{"formula": "AlAs", "case": "-2.4% uniaxial strain along [110]", "xc": "LDA", "electron effective mass [electron masses]": 0.32, "expt.": "unstrained AlAs (zinc blende, F-43m): electron mass 0.71 m_e (density-of-states)"}
{"formula": "B₃P₂Sb", "sg": "Imm2, No. 44", "xc": "PBEsol", "remark": "doubtful", "electron effective mass [electron masses]": 0.29}
{"formula": "ordered Sc₀.₅Ga₀.₅N", "sg": "R3̄m, No. 166", "case": "on the lattice of ScInN2", "xc": "r²SCAN+rVV10", "electron effective mass [electron masses]": 0.57}
{"formula": "GaAlN2", "sg": "P3m1", "case": "+2.4% biaxial strain in the (0001) plane, other dimensions held", "xc": "RPBE", "electron effective mass [electron masses]": 0.20}
{"formula": "rutile O₂Sn", "case": "+0.75% biaxial strain in the (001) plane", "xc": "AM05", "remark": "doubtful: the gap is so narrow that the bands may be inverted", "electron effective mass [electron masses]": 0.14, "expt.": "unstrained O2Sn (P42/mnm): electron mass 0.3 m_e (density-of-states)"}
{"formula": "O₄TaY", "sg": "I4̄m2, No. 119", "xc": "r2SCAN", "remark": "doubtful", "electron effective mass [electron masses]": 0.52}
{"formula": "fluorite CdF₂", "xc": "LDA", "electron effective mass [electron masses]": 0.37, "expt.": "electron mass 0.4 m_e"}
{"formula": "cubic CeO₂", "case": "+2.25% biaxial strain in the (001) plane, other dimensions held", "xc": "r2SCAN", "remark": "doubtful", "electron effective mass [electron masses]": 3.57}
{"formula": "alpha-quartz O₂Si", "case": "+2% biaxial strain in the (0001) plane", "xc": "PBE+D3(BJ)", "electron effective mass [electron masses]": 0.51, "expt.": "O2Si (amorphous): electron mass 0.5 m_e (film, tunnelling effective mass, thermally grown thin oxide, Fowler-Nordheim tunnelling)"}
{"formula": "Mg₃PbSe₄", "sg": "P4̄3m, No. 215", "case": "on the lattice of Mg3HgSe4", "xc": "rev-vdW-DF2", "electron effective mass [electron masses]": 1.25}
{"formula": "K₂S", "sg": "Fm3̄m, No. 225", "xc": "LDA", "electron effective mass [electron masses]": 0.34}
{"formula": "ordered Mg₀.₅Zn₀.₅Se", "sg": "P3m1, No. 156", "xc": "PW91", "electron effective mass [electron masses]": 0.13}
{"formula": "BN", "sg": "P-6m2", "case": "-1.5% biaxial strain in the (0001) plane", "xc": "non-SCC DFTB+LJ (tight binding)", "remark": "doubtful", "electron effective mass [electron masses]": 0.75}
{"formula": "AsB₂Sb", "sg": "R3m, No. 160", "case": "at 8 GPa", "xc": "LDA", "electron effective mass [electron masses]": 0.30}
{"formula": "NaSbF6", "sg": "Fm-3m", "case": "at 6 GPa", "xc": "PBEsol", "electron effective mass [electron masses]": 0.84}
{"formula": "AlGaInP₃", "sg": "Imm2, No. 44", "xc": "PBE", "electron effective mass [electron masses]": 0.13}
{"formula": "YAlN2", "sg": "P3m1", "case": "-1.5% biaxial strain in the (0001) plane", "xc": "PBEsol+SOC", "electron effective mass [electron masses]": 0.26}
{"formula": "N₂ScY", "sg": "P4̄m2, No. 115", "xc": "PBEsol", "electron effective mass [electron masses]": 0.74}
{"formula": "zinc-blende GaP", "sg": "F-43m", "xc": "LDA", "electron effective mass [electron masses]": 0.31, "expt.": "electron mass 0.35 m_e (zincblende)"}
{"formula": "fluorite-type F₂Sr", "xc": "r2SCAN", "electron effective mass [electron masses]": 0.52}
{"formula": "TeZn", "case": "+1% uniaxial strain along [111]", "xc": "vdW-DF-C09", "electron effective mass [electron masses]": 0.08, "expt.": "unstrained TeZn (F-43m): electron mass 0.12 m_e (average weighted mass)"}
{"formula": "CdF₄Pb", "sg": "P4/mmm, No. 123", "xc": "PBE", "electron effective mass [electron masses]": 0.50}
{"formula": "B6O", "sg": "R-3m", "case": "-3% biaxial strain in the (0001) plane, other dimensions held", "xc": "LAK", "electron effective mass [electron masses]": 0.32}
{"formula": "antifluorite Li₂Te", "xc": "r2SCAN", "electron effective mass [electron masses]": 0.35}
{"formula": "Cl₂IRb", "sg": "R3̄m, No. 166", "case": "on the lattice of CsICl2", "xc": "PBEsol", "electron effective mass [electron masses]": 0.87}
{"formula": "HgNa₂O₂", "sg": "I4/mmm, No. 139", "case": "-4.5% biaxial strain in the (001) plane", "xc": "PBEsol", "electron effective mass [electron masses]": 0.57}
{"formula": "alpha-AgGaO₂", "sg": "R3̄m, No. 166", "xc": "PBEsol", "electron effective mass [electron masses]": 0.33}
{"formula": "InRbTe₂", "sg": "I4/mcm, No. 140", "xc": "PBEsol", "electron effective mass [electron masses]": 0.28}
{"formula": "AlAs₂B", "sg": "P4̄m2, No. 115", "xc": "PBEsol", "remark": "doubtful", "electron effective mass [electron masses]": 0.40}
{"formula": "N₃Na", "sg": "R3̄m, No. 166", "case": "at 7.5 GPa", "xc": "PBEsol", "electron effective mass [electron masses]": 1.32}
{"formula": "AsGa", "case": "at 2 GPa", "xc": "PBE", "electron effective mass [electron masses]": 0.02, "expt.": "AsGa (F-43m) at ambient pressure: electron mass 0.067 m_e (bulk)"}
{"formula": "scheelite-type BaMoO₄", "sg": "I4₁/a, No. 88", "case": "at 6 GPa", "xc": "PBEsol", "remark": "doubtful", "electron effective mass [electron masses]": 1.78}